DFT results

Within DFT-r2SCAN, the (001) surface of yttrium monoaluminate (YAlO3) (space group Imma) is found to have a γ_surf of 1.8 J m-2.
Within r2SCAN+rVV10, the (210) surface of PaTe (space group Pm-3m) is found to have a γ_surf of 1.0 J m-2.
Within DFT-r2SCAN, the (110) surface of HfMoGe (space group Pnma) is found to have a γ_surf of 2.3 J m-2.
The (100) surface of Zr-Hg compound ZrHg (space group P4/mmm) was studied in DFT-PBE, where its γ_surf equals 1.4 J m-2.
Within r2SCAN+rVV10, the (10-12) surface of barium aluminum silicide BaAlSi (space group P63/mmc) is found to have a γ_surf of 0.8 J m-2.
The (0001) surface of sodium copper sulfide NaCu4S4 (space group P-3m1) was studied in DFT-PBE, where its γ_surf equals 0.3 J m-2.
Within DFT-r2SCAN, the (001) surface of CaHf2Pd2 (space group I4/mmm) (another cut) is found to have a γ_surf of 1.3 J m-2.
The (001) surface of Th5O8Te2 (space group I4/mmm) was studied in r2SCAN+rVV10, where its γ_surf equals 0.2 J m-2.